First-principles data

Ge in FER-type silica with 3 Ge; PBE-D4; Eb(CH3CN): 69.5 kJ mol⁻¹; density ρ: 2.12 g/cm^3; diameter of the largest sphere that can pass through the pores: 3.9 angstrom